V3Cr2Al2 (space group R-3m)
functional: MACE-MPA-0 (machine-learned potential)
wavenumber of the lowest-lying optical phonon at the Brillouin zone centre (negative if imaginary): 161.2 cm⁻¹

copper(II) hexafluorozirconate (space group C2/m)
functional: SevenNet-0 (machine-learned potential)
wavenumber of the lowest-lying optical phonon at the Brillouin zone centre (negative if imaginary): -50.98 cm⁻¹

cupric molybdate (space group Cmcm)
functional: PET-OMat-S (machine-learned potential)
wavenumber of the lowest-lying optical phonon at the Brillouin zone centre (negative if imaginary): 47.51 cm⁻¹

Sr2InSn (space group Fm-3m)
functional: PET-OMat-S (machine-learned potential)
wavenumber of the lowest-lying optical phonon at the Brillouin zone centre (negative if imaginary): 75.47 cm⁻¹

CaCu2Al (space group R-3m)
functional: PBEsol
wavenumber of the lowest-lying optical phonon at the Brillouin zone centre (negative if imaginary): 116.0 cm⁻¹

NiAgCu2In2 (space group P3m1)
functional: PBEsol
wavenumber of the lowest-lying optical phonon at the Brillouin zone centre (negative if imaginary): 54.59 cm⁻¹

La2Ni2Ga (space group P4/mbm)
functional: PET-OMat-S (machine-learned potential)
wavenumber of the lowest-lying optical phonon at the Brillouin zone centre (negative if imaginary): 30.94 cm⁻¹

GaAl4P4As (space group Cm)
functional: PBEsol
wavenumber of the lowest-lying optical phonon at the Brillouin zone centre (negative if imaginary): 87.61 cm⁻¹
mean clamped-ion dielectric constant: 9.027
long-wavelength refractive index n_∞ averaged over polarisation directions: 3.005

AgBiF4 (space group P4/mmm)
functional: PBEsol
wavenumber of the lowest-lying optical phonon at the Brillouin zone centre (negative if imaginary): 63.99 cm⁻¹
mean clamped-ion dielectric constant: 3.434
long-wavelength refractive index n_∞ averaged over polarisation directions: 1.853

TaVB3 (space group Cmcm)
functional: PBEsol
wavenumber of the lowest-lying optical phonon at the Brillouin zone centre (negative if imaginary): 135.3 cm⁻¹

ScRuCoP2 (space group I-4m2)
functional: MACE-MPA-0 (machine-learned potential)
wavenumber of the lowest-lying optical phonon at the Brillouin zone centre (negative if imaginary): 106.0 cm⁻¹

HfNbSn (space group I4/mmm)
functional: PET-OMat-S (machine-learned potential)
wavenumber of the lowest-lying optical phonon at the Brillouin zone centre (negative if imaginary): 60.69 cm⁻¹

FeIrB (space group Fdd2)
functional: PBEsol
wavenumber of the lowest-lying optical phonon at the Brillouin zone centre (negative if imaginary): 77.02 cm⁻¹

Ti3Co2Al (space group P4/mmm)
functional: MACE-MPA-0 (machine-learned potential)
wavenumber of the lowest-lying optical phonon at the Brillouin zone centre (negative if imaginary): 84.11 cm⁻¹

Fe4Pt3Pd2 (space group C2/m)
functional: PBEsol
wavenumber of the lowest-lying optical phonon at the Brillouin zone centre (negative if imaginary): 71.28 cm⁻¹

CoNiCu2 (space group P3m1)
functional: EAM (force field)
wavenumber of the lowest-lying optical phonon at the Brillouin zone centre (negative if imaginary): 84.52 cm⁻¹